Calculated properties

[r²SCAN+rVV10] orthorhombic Mg3 S4 Zn1 (Pmn2_1): ρ = 2.55 g/cm3, decomposition energy (negative if stable) = 48 meV/atom, E_coh = 3.90 eV/atom
[r²SCAN+rVV10] orthorhombic As24 Cd11 W1 (C222): ρ = 6.05 g/cm3, decomposition energy (negative if stable) = 105 meV/atom, E_coh = 2.70 eV/atom, density of states at the Fermi level = 0.08 per eV per atom